Calculated properties

## ThPoO in P4/nmm, no. 129
r2SCAN+rVV10 results
CBM effective mass: 0.49 m_e

## RhCuGa₄ in I4₁/amd, no. 141
r2SCAN results
unscreened Drude plasma energy: 6.88 eV
smallest principal value of unscreened ħω_p: 6.61 eV
lowest volume plasmon energy Ep: 14.97 eV
localised surface plasmon Q factor (−ε1/ε2) for 633 nm light: 1.1
solar absorptance at zero transmittance: 25 %
daylight transmittance of a 10 nm film: 32 %